{"formula": "fcc La", "sg": "Fm-3m", "xc": "r2SCAN", "a-axis length [Å]": 5.275, "experiment": "a = 5.303 Å (β (ccp))"}
{"formula": "B2 CoFe", "sg": "Pm-3m", "case": "copper on the cobalt site, substituted fraction x = 1/16", "xc": "PBEsol", "a-axis length [Å]": 2.802, "mean dopant-site bond length (CN = 8) [Å]": 2.445, "ΔV_atom/V_atom [%]": 0.285}
{"formula": "Fe2GaAs", "sg": "P21", "xc": "LDA", "a-axis length [Å]": 4.541, "unit-cell parameter b [Å]": 4.540, "length of lattice vector c [Å]": 4.587, "density [g/cm3]": 9.008, "mean NN distance [Å]": 2.306, "lattice angle β of the conventional cell [degrees]": 92.23}
{"formula": "AcN", "sg": "P63mc", "xc": "r2SCAN", "a-axis length [Å]": 4.287, "length of lattice vector c [Å]": 6.270}
{"formula": "Co3 Ni2 Si10", "sg": "C2/m", "case": "aluminum on the silicon site (next to 2 Co and 2 Ni), x_Al = 5%", "xc": "PBE", "a-axis length [Å]": 12.64, "unit-cell parameter b [Å]": 3.816, "length of lattice vector c [Å]": 9.333, "mean dopant-site bond length (CN = 4) [Å]": 2.393, "ΔV_atom/V_atom [%]": 0.731}
{"formula": "PdPt3Si4", "sg": "Amm2", "xc": "PBEsol", "a-axis length [Å]": 3.407, "unit-cell parameter b [Å]": 6.760, "length of lattice vector c [Å]": 9.902}
{"formula": "Mn2CrO4", "sg": "C2/c", "xc": "r2SCAN", "a-axis length [Å]": 8.259, "unit-cell parameter b [Å]": 8.327, "length of lattice vector c [Å]": 6.003}
{"formula": "S1 Se1 W1", "sg": "Cm", "xc": "PBE+D3(BJ)", "a-axis length [Å]": 25.62, "unit-cell parameter b [Å]": 3.216, "length of lattice vector c [Å]": 5.565, "density [g/cm3]": 8.749, "mean NN distance [Å]": 2.449, "lattice angle β of the conventional cell [degrees]": 102.4}
{"formula": "S1 Sb4 Se2 Te3", "case": "bismuth on the selenium site (6-fold site) in a sheet, substituted fraction x = 1/4", "xc": "r2SCAN", "a-axis length [Å]": 4.165, "unit-cell parameter b [Å]": 7.319, "thickness t measured between outermost atomic centres [Å]": 7.608, "mean dopant-site bond length (CN = 6) [Å]": 3.161, "relative change in area per atom [%]": 1.879}
{"formula": "PtPdSi", "sg": "F-43m", "xc": "PBE", "a-axis length [Å]": 5.734, "density [g/cm3]": 11.61, "mean NN distance [Å]": 2.483, "minimum atomic pair distance r_min [Å]": 2.483}
{"formula": "Pt2 S1 Te1", "case": "2D sheet", "xc": "LDA", "a-axis length [Å]": 3.723, "thickness t measured between outermost atomic centres [Å]": 3.841}
{"formula": "Al1 Ga2 In1 O6", "sg": "Cm", "case": "silicon on the gallium site (site 1 of 2), substituted fraction x = 1/6", "xc": "PBEsol", "a-axis length [Å]": 12.50, "unit-cell parameter b [Å]": 3.071, "length of lattice vector c [Å]": 5.944, "mean dopant-site bond length (CN = 4) [Å]": 1.665, "ΔV_atom/V_atom [%]": 0.337}
{"formula": "Hg2 Sb2 Te5", "sg": "P-3m1", "xc": "PBE+D3(BJ)", "a-axis length [Å]": 4.318, "length of lattice vector c [Å]": 16.48}
{"formula": "GaAl6P7", "sg": "Cm", "xc": "r2SCAN", "a-axis length [Å]": 16.87, "unit-cell parameter b [Å]": 3.874, "length of lattice vector c [Å]": 9.482}
{"formula": "Pb1 Se1 Sn1 Te1", "sg": "R3m", "case": "chlorine on the selenium site, x_Cl = 14.3%", "xc": "r2SCAN", "a-axis length [Å]": 4.461, "mean dopant-site bond length (CN = 6) [Å]": 3.227, "ΔV_atom/V_atom [%]": 2.243}
{"formula": "B1 P1", "sg": "P6_3/mmc", "case": "carbon on the phosphorus site, substituted fraction x = 1/18", "xc": "rev-vdW-DF2", "a-axis length [Å]": 3.182, "length of lattice vector c [Å]": 7.126, "mean dopant-site bond length (CN = 3) [Å]": 1.571, "ΔV_atom/V_atom [%]": -1.245}